DFT results

HSE12s predicts that a thin film exposing the (0001) face of OSc6Sn2 (≈10-Å-thick layer with the outermost Sc substituted by Ga, indices in the ordered crystal's lattice basis) has a calculated band gap of 0.0 eV.
r2SCAN gives a neutral Ti vacancy (next to 1 F and 5 O) in Pb2Ti4O9F2 (C2/m) (34-atom cell, from the pure elements) a ΔE_f of 15.1 eV.
r2SCAN gives oxygen substituting for nitrogen (O(N)) in tetragonal Ba2GaIrN (P4/mmm) (12.5% O doping) a ⟨d_NN⟩ (dopant site, 2-fold coordination) of 1.975 angstrom.
r²SCAN+SOC predicts that a neutral vacancy on the tellurium sublattice (V(Te)) in triclinic BiLa6Sb3Te2 (P-1) (36 atoms per supercell, pure elements as reference) (remark: doubtful: it includes the strain energy of another functional's geometry) has a ΔE_f of 4.6 eV.
r2SCAN gives the (100) surface of Si7C (I-42m) (5.2 Å film) an electron affinity (EA) of 4.2 eV.
LDA predicts that cubic PPtRu(110) surface (F-43m) (11.8 Å slab) (remark: doubtful) has an average DOS within approximately ±0.2 eV of the Fermi level of 0.552 states/eV per atom.
SevenNet-0 (machine-learned potential) gives Sc2NbB6 (P6/mmm) an incompressibility of 206 GPa.
PBEsol gives a thin film exposing the (10-10) face of NiGe (nickel germanide) (roughly 10 Å in thickness, outermost Ni sites occupied by Pd) a mean nearest-neighbour (NN) spacing of 2.437 angstrom, a distance between the outermost atomic planes of 8.885 angstrom and a minimum distance d_min from a substitution site to any atom in the rest of the slab of 2.477 angstrom.
PBEsol+D3 gives triclinic S5Se3 (P1) (remark: doubtful) a hole effective mass m_h* harmonically averaged over directions of 0.295 m0.
PET-MAD-S 1.6 (machine-learned potential) gives silicon substituting for aluminum (Si(Al)) in hexagonal AlCu2Hf (P63/mmc) (on 1 of 8 sublattice sites) an energy of substitution of 0.1 eV.
EAM (force field) predicts that cubic Ni4TaZr (F-43m) has a cell volume per atom of 13 Å³/atom.
PBEsol gives a neutral vacancy on the oxygen sublattice (v(O)) (next to 2 V and 1 W) in monoclinic O8TiVW2 (P2/m) (24 atoms per supercell, pure elements as reference) (remark: not the ground state; doubtful) a ΔE_f of 5.8 eV.
HSE06 predicts that orthorhombic ordered Cs0.5K0.5PtO2(010) surface (Amm2) (7.6 Å slab) has a calculated band gap of 0.0 eV.
SevenNet-0 (machine-learned potential) predicts that hafnium substituting for magnesium (Hf(Mg)) in cubic MgO (magnesium oxide) (Fm-3m) (on 1 of 27 sublattice sites) has an energy of substitution of 3.4 eV.
LDA gives a two-dimensional crystal of monoclinic ordered MoS1.5Te0.5 (C2/m) (3-layer slab) a hole effective mass m_h* harmonically averaged over directions of 1.001 m0.
SG4 predicts that tetragonal AlPt8(100) surface (I4/mmm) (8.3 Å slab) has an average DOS within approximately ±0.2 eV of the Fermi level of 1.258 states/eV per atom.
HSE06 gives orthorhombic Mo6NbTa5(001) surface (Immm) (20.3 Å slab) a vacuum work function of 4.7 eV.
HSE06 gives trigonal Ga4NP3(11-20) surface (P3m1) (7.4 Å slab) an electron affinity (EA) of 3.6 eV.
r2SCAN gives trigonal Hf6In2N (P-3m1) an average DOS within approximately ±0.2 eV of the Fermi level of 0.817 states/eV per atom.
MACE-MPA-0+D3(BJ) (machine-learned potential) gives monoclinic BaO3Pd(100) surface (C2/m) (9.7 Å slab) a surface energy γ of 0.7 J/m2.
r2SCAN gives cadmium substituting for indium (Cd(In)) in monoclinic ordered In0.4Al0.6P (C2) (on 1 of 6 sublattice sites) an a of 12.57 angstrom, a b lattice parameter of 5.634 angstrom, a c of 8.895 angstrom, a ⟨d_NN⟩ (dopant site, 4-fold coordination) of 2.555 angstrom and a relative variation of the volume per atom of -0.066 %.
HSE06 predicts that Ni4Pd (Immm) (remark: doubtful: the cell isn't fully relaxed) has an average DOS within approximately ±0.4 eV of the Fermi level of 0.303 states/eV per atom, a spin polarisation in the vicinity of the Fermi level of -24.18 % and a maximum spin magnetic moment on a single atom of 0.968 Bohr magnetons.
OFR2 gives orthorhombic ordered Hf2.5Ti0.5Co2Li3 (Amm2) (remark: doubtful: it includes the strain energy of another functional's geometry) a formation energy from the elements of 0.0 eV per atom.
LDA (VWN) gives tetragonal NbSeSi (P4/nmm) an average DOS within approximately ±0.2 eV of the Fermi level of 0.446 states/eV per atom.